Calculated properties

Q: What does revPBE give for the (001) face of orthorhombic PdAg2 (Immm, no. 71) (slab thickness = 4.3 Å)?
A: The total DOS at the Fermi energy is 0.362 states/eV per atom.

Q: What does DFT (LDA) give for the (001) surface of Ni2GeSi (P21/m) (17.3 Å film)?
A: The total DOS at the Fermi energy is 0.341 states/eV per atom.

Task: estimate the DFT-r2SCAN result for orthorhombic CaZrSi2 (Amm2, no. 38).
Answer: total DOS at the Fermi energy 0.421 states/eV per atom and mean Fermi speed 4.577 10⁵ m/s

Q: What does rSCAN give for the (001) surface of BaSi (Cmcm) (22.5 Å film)?
A: The total DOS at the Fermi energy is 0.266 states/eV per atom.

Task: estimate the DFT-PBEsol result for VCoCu (Imm2).
Answer: total DOS at the Fermi energy 0.719 states/eV per atom and mean Fermi speed 3.354 10⁵ m/s

Q: What does r2SCAN+rVV10 give for an atomically thin sheet of monoclinic FeNbSe4 (Cm, no. 8) (number of layers: 5) (remark: doubtful)?
A: The total DOS at the Fermi energy is 0.239 states/eV per atom.

Task: estimate the PBE+D3(BJ) result for an atomically thin sheet of monoclinic MgP2TiS6 (C2, no. 5) (1 layer thick) (remark: not the ground state; doubtful: the smearing may have much effect on the result).
Answer: total DOS at the Fermi energy 0.278 states/eV per atom, degree of spin polarisation around EF 44.73 % and largest atomic spin magnetic moment 1.153 μB

Task: estimate the DFT (LDA) result for the (010) surface of Ni2AlAs (Pmn21) (10.8 Å film).
Answer: total DOS at the Fermi energy 0.521 states/eV per atom